[HSE06] beta-NaFeO2-type ZnGeN2(010) surface, 6.4 Å thick film: ionization energy = 6.8 eV
[HSEsol] KCl3 in P-1, (001) surface, 7.6 Å film: ionization energy = 7.9 eV